CuLaSi in P63/mmc, #194 was studied in DFT-r2SCAN, where its absorption cross section per unit volume of a small sphere in water from 400 to 700 nm equals 16 μm²/μm³ and its absorption cross section per unit volume of a small sphere in water from 700 to 1350 nm equals 6.7 μm²/μm³.
Al3CuLa2 in Fmmm, #69 was studied in DFT-r2SCAN, where its ε′(633 nm) equals 1.1 and its imaginary part of the dielectric constant at a wavelength of 633 nm equals 16.